amorphous phase of InGaZnO4 (270 K/ps quench), O atom (bonded to 3 In and 1 Ga; 2.80 Å from the defect) at an O vacancy holding two H (charge 0; as two H on metals; the missing O was bonded to 1 In, 1 Ga and 2 Zn; nearest metals Ga at 1.8 Å, Zn at 2.0 Å, In at 2.2 Å, Zn at 2.3 Å and In at 3.6 Å) by r2SCAN meta-GGA (remark: not checked against measurements; a learned potential made the glass; with the core hole its sign may differ) → O 1s BE shift (initial state only) vs. mean O BE of the defect-free film 0.18 eV, initial-state O 1s core-level binding energy shift relative to the same atom in the defect-free structure -0.03 eV
amorphous In-Ga-Zn oxide (In:Ga:Zn = 5:1:3), O atom (bonded to 1 In, 1 Ga and 2 Zn; 2.69 Å from the defect) at interstitial H (charge -1; as a hydroxyl; nearest metals Zn at 2.4 Å, In at 2.6 Å, In at 2.7 Å, In at 2.7 Å and In at 2.8 Å) by r2SCAN meta-GGA (remark: not checked against measurements; a learned potential made the glass; it may ionize in a larger cell; metals trap two of the electrons, and in HSE06 such forms are almost never as stable as charge +1; without the cell's charged background, about 0.2 eV higher per unit of positive charge; with the core hole its sign may differ) → O 1s BE shift (initial state only) vs. mean O BE of the defect-free film -0.28 eV, initial-state O 1s core-level binding energy shift relative to the same atom in the defect-free structure -0.19 eV
amorphous indium gallium zinc oxide with an atomic ratio of In:Ga:Zn = 3:1:2, O atom (bonded to 4 In; 2.78 Å from the defect) at interstitial H (charge +1; as a hydroxyl; nearest metals In at 2.4 Å, In at 2.6 Å, In at 2.8 Å, In at 2.9 Å and In at 3.4 Å) by r2SCAN meta-GGA (remark: not checked against measurements; a learned potential made the glass; without the cell's charged background, about 0.2 eV higher per unit of positive charge; with the core hole its sign may differ) → O 1s BE shift (initial state only) vs. mean O BE of the defect-free film -0.25 eV, initial-state O 1s core-level binding energy shift relative to the same atom in the defect-free structure -0.32 eV
amorphous Ga-Zn oxide (Ga:Zn = 1:1), O atom (bonded to 1 Ga and 3 Zn; 3.11 Å from the defect) at interstitial H (charge -1; as a hydroxyl; nearest metals Ga at 2.4 Å, Zn at 2.4 Å, Zn at 2.7 Å, Zn at 3.1 Å and Zn at 3.2 Å) by r2SCAN meta-GGA (remark: not checked against measurements; a learned potential made the glass; metals trap two of the electrons, and in HSE06 such forms are almost never as stable as charge +1; includes a lasting rearrangement of the glass; without the cell's charged background, about 0.2 eV higher per unit of positive charge; with the core hole its sign may differ) → O 1s BE shift (initial state only) vs. mean O BE of the defect-free film 0.29 eV, initial-state O 1s core-level binding energy shift relative to the same atom in the defect-free structure 0.01 eV
amorphous indium gallium zinc oxide with an atomic ratio of In:Ga:Zn = 1:1:2, O atom (neighbours Zn at 2.05 Å (which has 4 O), In at 2.18 Å (6 O), In at 2.21 Å (5 O), In at 2.29 Å (5 O); 2.87 Å from the defect) at an O vacancy holding one H (charge +1; as H on metal; the missing O was bonded to 1 In, 1 Ga and 2 Zn; nearest metals Zn at 1.9 Å, Ga at 1.9 Å, In at 2.2 Å, Zn at 2.4 Å and In at 3.4 Å) by r2SCAN meta-GGA (remark: not checked against measurements; a learned potential made the glass; without the cell's charged background, about 0.2 eV higher per unit of positive charge; with the core hole its sign may differ) → O 1s BE shift (initial state only) vs. mean O BE of the defect-free film -0.14 eV, initial-state O 1s core-level binding energy shift relative to the same atom in the defect-free structure 0.52 eV
amorphous In-Ga-Zn oxide (In:Ga:Zn = 1:3:2), O atom (bonded to 2 Ga and 1 Zn; to 1 In, 2 Ga and 1 Zn without the defect; 2.48 Å from the defect) at an O vacancy holding two H (charge 0; as two H on metals; the missing O was bonded to 2 In and 1 Ga; nearest metals In at 1.8 Å, Ga at 1.8 Å, In at 2.3 Å, Ga at 3.1 Å and Ga at 3.2 Å) by r2SCAN meta-GGA (remark: not checked against measurements; a learned potential made the glass; with the core hole its sign may differ) → O 1s BE shift (initial state only) vs. mean O BE of the defect-free film 0.58 eV, initial-state O 1s core-level binding energy shift relative to the same atom in the defect-free structure -0.40 eV
In-Ga-O in the amorphous phase (In:Ga at. ratio 1:2), O atom (bonded to 1 In and 2 Ga; 3.90 Å from the defect) at an O vacancy (charge +2; the missing O was bonded to 1 In and 2 Ga; nearest metals In at 1.9 Å, Ga at 2.0 Å, Ga at 2.1 Å, In at 3.3 Å and In at 3.4 Å) by r2SCAN meta-GGA (remark: not checked against measurements; a learned potential made the glass; includes a lasting rearrangement of the glass; without the cell's charged background, about 0.2 eV higher per unit of positive charge; with the core hole its sign may differ) → O 1s BE shift (initial state only) vs. mean O BE of the defect-free film 0.27 eV, initial-state O 1s core-level binding energy shift relative to the same atom in the defect-free structure 0.82 eV
amorphous In-Ga-Zn oxide (In:Ga:Zn = 1:1:4), O atom (bonded to 1 In and 2 Zn; to 2 In and 2 Zn without the defect; 3.30 Å from the defect) at an O vacancy holding one H (charge +1; as H on metal; the missing O was bonded to 1 In, 1 Ga and 1 Zn; nearest metals In at 1.8 Å, Zn at 2.5 Å, Ga at 2.6 Å, In at 3.2 Å and Zn at 3.4 Å) by r2SCAN meta-GGA (remark: not checked against measurements; a learned potential made the glass; without the cell's charged background, about 0.2 eV higher per unit of positive charge; with the core hole its sign may differ) → O 1s BE shift (initial state only) vs. mean O BE of the defect-free film 0.12 eV, initial-state O 1s core-level binding energy shift relative to the same atom in the defect-free structure 0.03 eV
amorphous indium gallium zinc oxide with an atomic ratio of In:Ga:Zn = 3:1:1, O atom (bonded to 2 In, 1 Ga and 1 Zn; 3.24 Å from the defect) at an O vacancy holding two H (charge +2; as one H on metal and a hydroxyl; the missing O was bonded to 3 In; nearest metals In at 1.8 Å, In at 2.5 Å, In at 2.7 Å, Zn at 3.3 Å and In at 3.5 Å) by r2SCAN meta-GGA (remark: not checked against measurements; a learned potential made the glass; without the cell's charged background, about 0.2 eV higher per unit of positive charge; with the core hole its sign may differ) → O 1s BE shift (initial state only) vs. mean O BE of the defect-free film 0.34 eV, initial-state O 1s core-level binding energy shift relative to the same atom in the defect-free structure 0.17 eV
amorphous In-Ga-Zn oxide (In:Ga:Zn = 5:1:6), O atom (bonded to 4 In; 3.71 Å from the defect) at an O vacancy holding one H (charge -1; as H on metal; the missing O was bonded to 1 In, 1 Ga and 1 Zn; nearest metals In at 1.7 Å, In at 2.0 Å, In at 2.3 Å, Zn at 2.3 Å and Zn at 3.7 Å) by r2SCAN meta-GGA (remark: not checked against measurements; a learned potential made the glass; the structure isn't a minimum in HSE06; metals trap two of the electrons, and in HSE06 such forms are almost never as stable as charge +1; without the cell's charged background, about 0.2 eV higher per unit of positive charge; with the core hole its sign may differ) → O 1s BE shift (initial state only) vs. mean O BE of the defect-free film 0.47 eV, initial-state O 1s core-level binding energy shift relative to the same atom in the defect-free structure -0.17 eV
Ga-Zn-O in the amorphous phase (Ga:Zn at. ratio 2:1), O atom (bonded to 2 Ga and 1 Zn; 2.64 Å from the defect) at interstitial H (charge +1; as a hydroxyl; nearest metals Ga at 2.4 Å, Zn at 2.5 Å, Ga at 2.7 Å, Ga at 2.8 Å and Zn at 2.8 Å) by r2SCAN meta-GGA (remark: not checked against measurements; a learned potential made the glass; without the cell's charged background, about 0.2 eV higher per unit of positive charge; with the core hole its sign may differ) → O 1s BE shift (initial state only) vs. mean O BE of the defect-free film -0.34 eV, initial-state O 1s core-level binding energy shift relative to the same atom in the defect-free structure 0.18 eV
amorphous indium gallium zinc oxide with an atomic ratio of In:Ga:Zn = 4:1:1, O atom (bonded to 3 In and 1 Zn; 2.89 Å from the defect) at interstitial H (charge -1; as H on metal; nearest metals Zn at 1.7 Å, In at 2.3 Å, In at 2.4 Å, In at 2.5 Å and In at 3.0 Å) by r2SCAN meta-GGA (remark: not checked against measurements; a learned potential made the glass; usually not the lowest form at this charge; includes a lasting rearrangement of the glass; without the cell's charged background, about 0.2 eV higher per unit of positive charge; with the core hole its sign may differ) → O 1s BE shift (initial state only) vs. mean O BE of the defect-free film 0.16 eV, initial-state O 1s core-level binding energy shift relative to the same atom in the defect-free structure 0.24 eV
In-Ga-O in the amorphous phase (In:Ga at. ratio 1:5), O atom (bonded to 2 In and 2 Ga; 3.91 Å from the defect) at interstitial H (charge -1; as H on metal; nearest metals Ga at 1.6 Å, Ga at 2.0 Å, Ga at 2.4 Å, In at 3.1 Å and Ga at 3.2 Å) by r2SCAN meta-GGA (remark: not checked against measurements; a learned potential made the glass; usually not the lowest form at this charge; without the cell's charged background, about 0.2 eV higher per unit of positive charge; with the core hole its sign may differ) → O 1s BE shift (initial state only) vs. mean O BE of the defect-free film 0.03 eV, initial-state O 1s core-level binding energy shift relative to the same atom in the defect-free structure 0.00 eV
amorphous indium gallium zinc oxide with an atomic ratio of In:Ga:Zn = 2:1:3, O atom (bonded to 2 In, 1 Ga and 1 Zn; 2.73 Å from the defect) at interstitial H (charge +1; as a hydroxyl; nearest metals Zn at 2.3 Å, Zn at 2.4 Å, Ga at 2.5 Å, In at 2.9 Å and In at 2.9 Å) by r2SCAN meta-GGA (remark: not checked against measurements; a learned potential made the glass; without the cell's charged background, about 0.2 eV higher per unit of positive charge; with the core hole its sign may differ) → O 1s BE shift (initial state only) vs. mean O BE of the defect-free film -0.07 eV, initial-state O 1s core-level binding energy shift relative to the same atom in the defect-free structure -0.12 eV
amorphous In2O3, O atom (bonded to 4 In; 3.50 Å from the defect) at interstitial H (charge +1; as a hydroxyl; nearest metals In at 2.7 Å, In at 2.7 Å, In at 2.7 Å, In at 2.8 Å and In at 2.9 Å) by r2SCAN meta-GGA (remark: not checked against measurements; a learned potential made the glass; without the cell's charged background, about 0.2 eV higher per unit of positive charge; with the core hole its sign may differ) → O 1s BE shift (initial state only) vs. mean O BE of the defect-free film 0.47 eV, initial-state O 1s core-level binding energy shift relative to the same atom in the defect-free structure 0.06 eV
amorphous indium gallium zinc oxide with an atomic ratio of In:Ga:Zn = 1:3:6, O atom (bonded to 1 Ga and 3 Zn; 2.73 Å from the defect) at an O vacancy (charge 0; the missing O was bonded to 1 Ga and 3 Zn; nearest metals Zn at 1.5 Å, Zn at 1.6 Å, Zn at 1.9 Å, Ga at 2.6 Å and Zn at 3.1 Å) by r2SCAN meta-GGA (remark: not checked against measurements; a learned potential made the glass; includes a lasting rearrangement of the glass; with the core hole its sign may differ) → O 1s BE shift (initial state only) vs. mean O BE of the defect-free film 0.06 eV, initial-state O 1s core-level binding energy shift relative to the same atom in the defect-free structure 0.52 eV